At the WC level, ordered Mg0.25Cd0.25Zn0.5Se0.25Te0.75 (space group Pm) shows a volume of 29.7 Å³ per atom.